trigonal K2RhO2F (P-3m1, no. 164); DFT-PBEsol (remark: without LO-TO splitting); top optical phonon: 503 cm-1
rhombohedral Al5P2As2Sb (R3m, no. 160); DFT-r2SCAN (remark: without LO-TO splitting); top optical phonon: 454 cm-1
cubic CaLiScIn (F-43m, no. 216), keeping the CaMgScIn lattice; SOGGA (remark: without LO-TO splitting); top optical phonon: 281 cm-1
Ba2RuInO6 (Fm-3m), +1.5% biaxial strain in the (111) plane, other dimensions held; SevenNet-0 (machine-learned potential) (remark: not the ground state; without LO-TO splitting); top optical phonon: 667 cm-1
ε-TiO, +1.5% biaxial strain parallel to (0001); DFT-HSE06 (remark: without LO-TO splitting); top optical phonon: 574 cm-1
trigonal CaAl2Ge2O8 (P-3, no. 147); PET-OMat-S (machine-learned potential) (remark: without LO-TO splitting); top optical phonon: 1037 cm-1
Cr2Mn3Al (P4/mmm), +1.5% biaxial strain in the (001) plane; HSEsol (remark: without LO-TO splitting); top optical phonon: 445 cm-1
rhombohedral La2PtAl3 (R-3m, no. 166), under an applied pressure of 0.5 GPa; HSEsol (remark: without LO-TO splitting); top optical phonon: 320 cm-1
L12 NbRu3 (Pm-3m, no. 221), -1.6% biaxial strain parallel to (111); DFT-PBEsol (remark: without LO-TO splitting); top optical phonon: 229 cm-1
TiPd2 (I4/mmm), -3% uniaxial strain along [001]; MEAM (force field) (remark: without LO-TO splitting); top optical phonon: 289 cm-1
tetragonal V4GaPb (P4/mmm, no. 123); DFT-PBEsol (remark: without LO-TO splitting); top optical phonon: 340 cm-1
tetragonal RbKAg2Se2 (P4mm, no. 99); PBEsol+D3(BJ)-ATM (remark: without LO-TO splitting); top optical phonon: 156 cm-1